When Mo2IrRu5Al4 [I4/mmm] is calculated with optPBE-vdW, the density of states within about 0.4 eV of the Fermi level is 0.520 states/eV per atom and the energy of mixing from MoIr3Al2 and MoRu3Al2 in the P4/mmm structure is -22.64 meV/atom.